interstitial carbon at the 48.9° (1 4̄ 0)/(1̄0 2̄ 7) asymmetric Σ51 grain boundary in bcc Mo, site ranked 90 of 123 from the most stable by a learned potential, 0.81 solute atoms per nm²; RPBE (remark: not checked against measurements); energy of segregation from the most favorable bulk Mo site (negative for exothermic segregation): -0.38 eV
Co(CH3NC(CH2)NCH3)(Me-amd) adsorbed on Si-terminated CoSi2(111), Me-amd: N,N'-dimethylacetamidinate; rev-vdW-DF2; nearest-neighbour Co_ads–Si_surf distance: 2.32 Å; shortest Co_ads–Co_surf distance: 2.55 Å; nearest-neighbour N_ads–Si_surf distance: 1.84 Å; nearest-neighbour N_ads–Co_surf distance: 2.12 Å; max. C-C bond length (adsorbate): 1.51 Å; longest Co-N bond length in the adsorbate: 2.25 Å
β-trisilicon tetranitride, P_Si-O_N pair, charge +1, spin 1/2, on the N site with 3 Si at a mean 1.73 Å, about Cs symmetry, nucleus: N with 3 Si at 1.74 to 1.75 Å, 2.61 Å from the atom with the most spin; HSE06 hybrid DFT (remark: this charge is never the stable one); principal component of A(¹⁴N) with the smallest absolute value: 1.90 MHz; ¹⁴N principal hyperfine coupling constant (middle by magnitude): 1.92 MHz; A(¹⁴N) principal value (largest in magnitude): 11.1 MHz; core spin-polarisation contribution to the ¹⁴N Fermi contact term: -2.84 MHz
amorphous In-Ga-Zn oxide (In:Ga:Zn = 2:2:1), Ga atom (bonded to 4 O at 1.81 to 1.91 Å) (the higher in coupling of 2 such), defect-free, quenched sample 8; LAK on r2SCAN geometries (remark: such values missed their lab check; a learned potential made the glass); ⁷¹Ga C_Q: 23.0 MHz
wurtzite aluminium nitride, Pd_Al, neutral, 3 unpaired electrons, 1e20 defects/cm³; r2SCAN + T-matrix and Boltzmann transport (remark: this method missed its lab check; leaves out scattering by the defect's spin or reorientation); average rate of phonon scattering by defects at 2 THz: 3.5 ns⁻¹; average rate of phonon scattering by defects at 3 THz: 250 ns⁻¹; average rate of phonon scattering by defects at 4 THz: 170 ns⁻¹; average rate of phonon scattering by defects at 6 THz: 56 ns⁻¹; average rate of phonon scattering by defects at 8 THz: 83 ns⁻¹; average rate of phonon scattering by defects at 12 THz: 100 ns⁻¹
hcp Ru(10-13) with a flat, clean surface, cut with its top layer 0.20 Å above the next, primitive surface cell; r2SCAN meta-GGA (remark: not checked against measurements); share of reflected electrons that change band: 0.52
α-cristobalite SiO2(101) with 4.9 NH2 per nm², band of the wag of NH2 bonded to Hf and Si (the lower in wavenumber of 2 such; one mode per cell) at the reacting site after the step N-H* + HfCl4 → N-HfCl3* + HCl, 1.6 nm² cell; r2SCAN+rVV10 (remark: such values missed their lab check in r2SCAN+rVV10; one of several forms of this termination; the product may have lower forms); harm. freq.: 896 cm^-1
alpha-gallium mononitride, Oᵢ, in the lowest form on its migration path; GGA-PBEsol (remark: a rival form or path lies close; not checked against measurements); minimum principal component of the elastic dipole tensor for q = 0 (positive = expansive): 6.5 eV; P_2 (q = 0), elastic dipole tensor eigenvalue with P_1 ≤ P_2 ≤ P_3 (positive for expansion): 11.7 eV; largest principal value of the elastic dipole tensor in charge state 0 (positive for lattice expansion): 18.8 eV
CH₂CHC* decomposition to CHCHC* + H* over Mo/N-terminated β-Mo₂N(001); optB88-vdW//rev-vdW-DF2 (remark: not checked against measurements; the program warned about an electronic state); Δ_rE for separately adsorbed species: 0.80 eV
hexagonal lanthanum sesquioxide, F_O, on the 1a site with 6 La + 6 O neighbours at a mean 2.94 Å; DD-RSH-CAM (remark: a lower state may be missing; a further charge may be stable; this method missed its lab check); maximum stable charge state: 1 e
Cl⁻ formation from gas-phase WFCl₅⁻ by neutral loss of WFCl₄; ωB97M-V//ωB97X-D3(BJ) (remark: not checked against measurements; far from the other functionals); 0 K dissociation energy: 2.83 eV
gas-phase dissociation Ru(allyl)(cod)⁺ → Ru(cod)⁺ + allyl, cod: 1,5-cyclooctadiene; ωB97M-V//ωB97X-D3(BJ) (remark: not checked against measurements); 0 K dissociation energy: 2.69 eV